Calculated properties

Ba₄CuAuAs₂ in P4/mmm, no. 123, 1 + 1 superlattice
functional: hybrid DFT (HSE06)
formation enthalpy: -0.9 eV atom⁻¹

Sc₈FeRuCo₂ in P2₁2₁2, no. 18, 2 + 2 superlattice
functional: PET-OMat-S (machine-learned potential)
volume: 19 Å³ per atom

Ca₂Ga₄SnGe in Cmmm, no. 65
functional: r2SCAN+D3(BJ)
average DOS within approximately ±0.4 eV of the Fermi level: 0.403 states/eV per atom

Fe₂Pt₂NiAuCu₂ in P4̄m2, no. 115, 1 + 1 superlattice
functional: DFT (r2SCAN)
volume: 13 Å³ per atom

ordered Mg₀.₇₅Zn₀.₂₅Se in P4̄3m, no. 215
functional: DFT-PBEsol
electron band mass: 0.16 m_0

IrPtAl₂ in R3̄m, no. 166, 4 + 4 superlattice
functional: DFT (LDA)
remark: doubtful: it includes the strain energy of another functional's geometry
formation enthalpy: -1.0 eV atom⁻¹

Y2FeAu in P4/mmm
functional: hybrid DFT (HSE06)
average DOS within approximately ±0.4 eV of the Fermi level: 0.464 states/eV per atom
DOS spin polarization near E_F: 13.76 %

HfAuGeSi in P4/nmm, no. 129
functional: DFT-PBEsol
power reflection coefficient at 589 nm: 60.61 %
real part of the complex refractive index at 589 nm: 3.607
extinction coefficient κ (λ = 589 nm): 3.925
real part of the complex refractive index at 193 nm: 1.510
extinction coefficient κ (λ = 193 nm): 2.477

CsKRbAu₃As₂ in R3̄m, no. 166, 2 + 2 superlattice
functional: hybrid DFT (HSE06)
calculated bandgap: 1.8 eV

MgIrZn in Amm2, no. 38
functional: PET-OMat-S (machine-learned potential)
volume: 15 Å³ per atom

TaPd₅ in C2/m, no. 12
functional: DFT-PBEsol
formation enthalpy: -0.4 eV atom⁻¹

AgCuCdSnS4 in I-4
functional: DFT-PBEsol
volume: 22 Å³ per atom

CdTiAlGa in Pmmm, 1 + 1 superlattice
functional: DFT (r2SCAN)
average DOS within approximately ±0.4 eV of the Fermi level: 0.347 states/eV per atom
polycrystalline shear modulus in the Voigt-Reuss-Hill approximation: 64.17 GPa
Hill-averaged Young's modulus: 159.9 GPa
isotropic Poisson ratio (VRH): 0.246
polycrystalline longitudinal elastic wave velocity v_l: 5.457 km s⁻¹
shear sound speed (polycrystalline): 3.167 km s⁻¹

Ag₂Cd₂InGa in Pm, no. 6
functional: hybrid DFT (HSE06)
remark: doubtful: it relaxed to a cell whose proportions differ from the given one's by over 8%
calculated bandgap: 0.0 eV

MgFePdPt in Pmmm, no. 47, 1 + 1 superlattice
functional: DFT-PBEsol
mean separation ⟨d⟩ between palladium and its 12 closest neighbors: 2.743 Å

Mg₄PdPtCu₆ in R3̄m, no. 166, 2 + 2 superlattice
functional: DFT-PBEsol
average DOS within approximately ±0.4 eV of the Fermi level: 0.325 states/eV per atom

VIrNiSi₃ in R3m, no. 160
functional: DFT-PBEsol
volume: 14 Å³ per atom

LiNaNb₂Se₆ in Amm2, no. 38
functional: DFT (r2SCAN)
hole effective mass (harmonic mean over directions): 0.813 m_0

ordered Mg₀.₇₅Zn₀.₂₅S in P4̄3m, no. 215
functional: hybrid DFT (HSE06)
calculated bandgap: 4.1 eV

Ti₂Al₃Pt₃ in R3̄m, no. 166, 1 + 1 superlattice
functional: EAM (force field)
polycrystalline shear modulus in the Voigt-Reuss-Hill approximation: 41.24 GPa
Hill-averaged Young's modulus: 113.7 GPa
isotropic Poisson ratio (VRH): 0.378
polycrystalline longitudinal elastic wave velocity v_l: 4.589 km s⁻¹
shear sound speed (polycrystalline): 2.032 km s⁻¹
Debye temperature from elastic constants: 271.9 K

Sr₂CeZrN₄ in P2/m, no. 10, 1 + 1 superlattice
functional: DFT-PBEsol
formation enthalpy: -1.3 eV atom⁻¹

Sc6AsPS4 in Pmmm, 1 + 1 superlattice
functional: DFT-PBEsol
formation enthalpy: -1.8 eV atom⁻¹

SrCaVO₃ in P2/m, no. 10, 1 + 1 superlattice
functional: hybrid DFT (HSE06)
remark: not the ground state
volume: 13 Å³ per atom

Os₂MnCoSn₈ in P42₁2, no. 90, 2 + 2 superlattice
functional: DFT-PBEsol
average DOS within approximately ±0.4 eV of the Fermi level: 0.577 states/eV per atom
DOS spin polarization near E_F: -16.81 %
largest atomic spin magnetic moment: 2.746 Bohr magnetons

ordered Ag₂In₀.₅Ga₀.₅ in C2/m, no. 12, 2 + 2 superlattice
functional: hybrid DFT (HSE06)
volume: 18 Å³ per atom

Mo₂CoNi in I4/mmm, no. 139
functional: SevenNet-l3i5 (machine-learned potential)
polycrystalline shear modulus in the Voigt-Reuss-Hill approximation: 54.10 GPa
Hill-averaged Young's modulus: 152.2 GPa
C11: 309.4 GPa
C12: 293.4 GPa
C13: 220.1 GPa
C33: 366.8 GPa

LiMgIr4Sn4 in Pmm2, 1 + 1 superlattice
functional: hybrid DFT (HSE06)
remark: doubtful: it includes the strain energy of another functional's geometry
formation enthalpy: -0.4 eV atom⁻¹

Nb₂Ta₂AlGa in P3̄m1, no. 164, 2 + 2 superlattice
functional: DFT (r2SCAN)
formation enthalpy: -0.2 eV atom⁻¹

Co2InS2 in I4/mmm
functional: DFT (LDA)
remark: doubtful: it includes the strain energy of another functional's geometry
formation enthalpy: -0.5 eV atom⁻¹

Ba₂H₂O₂BrCl in P3m1, no. 156, 2 + 2 superlattice
functional: PBEsol+D3(BJ)
remark: doubtful
hole effective mass (harmonic mean over directions): 2.119 m_0

TaTe₂ in P6̄m2, no. 187
functional: r2SCAN+D3(BJ)
formation enthalpy: -0.4 eV atom⁻¹

BaSrGaNbO₆ in F4̄3m, no. 216, 1 + 1 superlattice
functional: DFT-PBEsol
formation enthalpy: -2.8 eV atom⁻¹